Ta2Pd (I4/mcm), fixed Ta2Ni cell; optB86b-vdW; density of electronic states g(E) within roughly 0.2 eV on either side of the Fermi level: 0.925 states/eV per atom
AlB2-type HfB2 (P6/mmm), -1% uniaxial strain along [1-100]; DFT-PBEsol; density of electronic states g(E) within roughly 0.2 eV on either side of the Fermi level: 0.092 states/eV per atom; E(ε) − E(0): 1.806 meV atom⁻¹; uniaxial normal stress (compression negative): -6.023 GPa